{"formula": "SrCsPO4(001) surface", "sg": "P21/m", "xc": "DFT-r2SCAN", "surface energy γ [J/m^2]": 0.18}
{"formula": "orthorhombic beryllium silicon nitride(120) surface", "xc": "r2SCAN+rVV10", "ionization potential [eV]": 5.77}
{"formula": "CaCrO3", "sg": "Pnma", "xc": "DFT-HSE06", "V/N [Å³ per atom]": 10.4}
{"formula": "PbNaRbO3(101) surface", "sg": "Cmcm", "xc": "r2SCAN+rVV10", "surface energy γ [J/m^2]": 0.69}
{"formula": "Li8TiO6", "sg": "R-3", "xc": "DFT-HSE06", "theoretical minimum direct energy gap [eV]": 5.28}
{"formula": "AlInCu2S4", "sg": "I-4", "xc": "DFT-HSE06", "enthalpy of formation [eV atom⁻¹]": -0.81}
{"formula": "As2TeSe2", "sg": "C2/m", "xc": "DFT-r2SCAN", "shear modulus μ [GPa]": 12, "modulus of elasticity [GPa]": 30}
{"formula": "ScTi3N4", "sg": "Cmmm", "xc": "DFT-r2SCAN", "V/N [Å³ per atom]": 9.9}
{"formula": "zinc-blende CuCl", "sg": "F-43m", "xc": "DFT-HSE06", "theoretical electronic band gap [eV]": 2.41, "expt.": "band gap 3.4 eV (zincblende)"}
{"formula": "Be2SiC2", "sg": "P-4m2", "xc": "DFT-r2SCAN", "bulk elastic modulus [GPa]": 218}
{"formula": "Ba2LaCu2TaO8", "sg": "P4/mmm", "xc": "DFT-HSE06", "enthalpy of formation [eV atom⁻¹]": -2.49}
{"formula": "phosphoryl dibromide fluoride(010) surface", "sg": "Pnma", "xc": "r2SCAN+rVV10", "surface energy γ [J/m^2]": 0.12}